Simulation summary

tetragonal Hf2Ga in No. 139, in the Ti2Ga lattice | HSE06 | calculated E_gap 0.0 eV; vs experimental value: unstrained Hf2Ga (C16 (Al2Cu type), I4/mcm): band gap 0 eV (a metal, no gap)
monoclinic K2ThSnSe4 in No. 10 | B1WC | calculated E_gap 2.0 eV
hexagonal Cd2SSe in No. 186 | HSE06 | calculated E_gap 1.7 eV
trigonal CdHgZn2Se4 in No. 156, sheared by +4.5% between the [11-20] and [1-100] axes | HSE06 | calculated E_gap 1.0 eV
orthorhombic SrCu2GaSn in No. 44 | PBEsol | calculated E_gap 0.0 eV
Zr2PdNi3In2 in P-4m2 | r2SCAN | calculated E_gap 0.0 eV
cubic NbCo2Zn in No. 225, (001) in-plane biaxial strain of +1.2% | PBEsol+DMFT | calculated E_gap 0.0 eV
W2Ti2Ge3Si5 in P4mm | LDA | calculated E_gap 0.0 eV
tetragonal NaHgSbO4 in No. 82 | HSE12s (remark: doubtful: it relaxed to a cell whose proportions differ from the given one's by over 8%) | calculated E_gap 3.1 eV
tetragonal Rb2Na2SeTe in No. 99 | DD-r²SCANH | calculated E_gap 3.8 eV
Ga2SiTe in I-42d, +2% uniaxial strain along [001], other dimensions held | TPSSh | calculated E_gap 1.3 eV
SrZn4 in I4/mmm | HSE06 | calculated E_gap 0.0 eV
rhombohedral NaLuSb2O6 in No. 146 | HSE06 | calculated E_gap 3.2 eV
rock-salt SrSe in Fm-3m, -1.2% biaxial strain in the (001) plane | mBEEF | calculated E_gap 3.0 eV; vs experimental value: unstrained SrSe (NaCl type, Fm-3m): optical gap 3.73 eV (300 K, absorption edge)
Li6S2Se in I4/mmm | HSE06 | calculated E_gap 4.1 eV
tetragonal Ti4IrZn3 in No. 123 | HSE06 | calculated E_gap 0.0 eV
tetragonal Ba4Bi2O in No. 139 | PBEsol+D3 | calculated E_gap 0.7 eV
Al3BP4 in Amm2, on the lattice of Ga3BP4 | SG4 | calculated E_gap 0.7 eV
AgBa2ReO6 in Fm-3m | HSE06 (remark: doubtful: two programs disagree under PBEsol) | calculated E_gap 2.1 eV
orthorhombic Cs2MgCdAsP in No. 24 | HSE06 | calculated E_gap 1.4 eV
trigonal TiNb2Si2C5 in No. 156 | AM05 | calculated E_gap 0.0 eV
tetragonal BeZn2S2Se in No. 119 | DD-r²SCANH | calculated E_gap 4.0 eV
rhombohedral KNa2LaI6 in No. 146, biaxially strained by +1.5% in the (0001) plane, cell otherwise fixed | LDA | calculated E_gap 3.2 eV
BaIrGe in P4/nmm, +1.5% biaxial strain in the (001) plane | PBEsol | calculated E_gap 0.0 eV